Compound  System  Method  Remark  tr(ε_∞)/3
polar orthorhombic (Pca21) ZrO2 with Cr on 6.25% of the cation sites and compensating vacancies on 1.56% of the O sites  stress-free, one quasi-random Zr30Cr2O63 cell  r²SCAN+rVV10  not checked against measurements  5.09